Simulation summary

Within r²SCAN, TbNiAl₄Ge₂ in R3̄m, No. 166 is found to have a formation energy of -0.6 eV/atom.
LiIn(CO3)2 in C2/c was studied in HSE, where its formation energy equals -1.6 eV/atom.
Mg₂PtGe in P6₃/mmc, No. 194 was studied in r²SCAN, where its formation energy equals -0.6 eV/atom.
SrMg2Pt in Cmcm was studied in r²SCAN, where its formation energy equals -0.6 eV/atom.
Within GGA-PBE, KNi3Sn5 in P6/mmm is found to have a formation energy of -0.2 eV/atom.
Within r2SCAN+rVV10, PtIn₂ in Fm3̄m, No. 225 is found to have a formation energy of -0.6 eV/atom.
BaBiPo₂Te in P4/nmm, No. 129 was studied in rev-vdW-DF2, where its formation energy equals -0.8 eV/atom.
Within r2SCAN+U, Ni₄CoO₅ in I4/m, No. 87 is found to have a formation energy of -1.2 eV/atom.
Within r²SCAN, BaInGe in P3m1, No. 156 is found to have a formation energy of -0.6 eV/atom.
Cs₂CdF₄ in I4/mmm, No. 139 was studied in r²SCAN, where its formation energy equals -2.8 eV/atom.
Within r2SCAN+rVV10, Ca₃Cu₂Al₂As₄ in R3̄m, No. 166 is found to have a formation energy of -0.9 eV/atom.
Ca₃Rh₂Ge₃ in Cmcm, No. 63 was studied in GGA-PBEsol, where its formation energy equals -0.7 eV/atom.